{"formula": "V3Pt4", "sg": "Amm2", "xc": "r²SCAN", "density ρ [g cm⁻³]": 15.30, "E_compound − E_competing phases [meV/atom]": 117, "crystal binding energy relative to isolated atoms [eV per atom]": 5.78, "density of states at the Fermi energy [per eV per atom]": 0.65}
{"formula": "Cs4MgI6", "sg": "R-3c", "xc": "r²SCAN", "density ρ [g cm⁻³]": 3.96, "E_compound − E_competing phases [meV/atom]": 14, "crystal binding energy relative to isolated atoms [eV per atom]": 2.73}
{"formula": "NdAg2In", "sg": "Fm-3m", "xc": "r²SCAN", "E_f [eV per atom]": -0.42}
{"formula": "Hf12PbGe5C6", "sg": "P-62m", "xc": "r²SCAN", "shear modulus μ [GPa]": 99, "Young's modulus [GPa]": 247}